[PBE0-D3(BJ)] the gas-phase reaction Ru(PhEt)(tBu-dad) → Ru(tBu-dad) + PhEt, PhEt: ethylbenzene, tBu-dad: 1,4-di-tert-butyl-1,4-diazabutadiene (remark: not checked against measurements; a ground state's spin is unsure): bond-breaking enthalpy at 298 K = 279.5 kJ mol⁻¹, reaction entropy change at 298 K, 1 bar = 248 J/(mol K)
[CCSD(T)//PBE0-D3(BJ)] gas-phase reaction ZnMe2(PMe3) → ZnMe2 + PMe3 (remark: not checked against measurements): bond-breaking enthalpy at 298 K = 27.3 kJ mol⁻¹
[PBE0-D3(BJ)] gas-phase reaction Ti(OMe)4(py) → Ti(OMe)4 + pyridine, py: pyridine (remark: not checked against measurements): bond-breaking enthalpy at 298 K = 47.6 kJ mol⁻¹, reaction entropy change at 298 K, 1 bar = 177 J/(mol K)
[CCSD(T)//PBE0-D3(BJ)] gas-phase reaction ScEtCl2 → ScCl2 + Et (remark: not checked against measurements): bond-breaking enthalpy at 298 K = 289.4 kJ mol⁻¹